Calculated properties

We ran HSE06 ΔSCF on r2SCAN geometries on the metal atom (of those within 4 Å) whose 1s level changes most at an O vacancy (charge +2) in low-density a-InGaZnO₄ (ρ = 5.24 g/cm³) (remark: not checked against measurements; a learned potential made the glass; without the cell's charged background, about 0.2 eV higher per unit of positive charge; some sites aren't minima in HSE06; most sites include a lasting rearrangement of the glass) and found that its core-level Zn 2p binding-energy shift (relative to its element's mean in the defect-free film, mean over 20 sites where that is Zn) is 0.62 eV, its core-level Zn 2p binding-energy shift (relative to its element's mean in the defect-free film, lowest of 20 sites where that is Zn) is -0.80 eV, its core-level Zn 2p binding-energy shift (relative to its element's mean in the defect-free film, highest of 20 sites where that is Zn) is 1.35 eV, its core-level Zn 2p binding-energy shift (relative to its element's mean in the defect-free film, mean over the 11 sites where it's bonded to 3 O) is 0.84 eV and its core-level Zn 2p binding-energy shift (relative to its element's mean in the defect-free film, mean over the 9 sites where it's bonded to 4 O) is 0.35 eV.

When the reaction O-H* + Si2Cl6 → O-Si(SiCl3)Cl2* + HCl on OH-terminated amorphous SiO₂ (4.1 OH nm⁻²) (cell footprint 1.45 nm²) is calculated with rev-vdW-DF2//r2SCAN+rVV10 (remark: r2SCAN+rVV10 missed its lab check on barriers; one patch of a glass that a learned potential made; the saddle may be that of another motion; the slab has a lower form), the activation barrier (from the adsorbed state) is 0.81 eV and the transition-state energy (relative to the separated reactants) is 0.12 eV.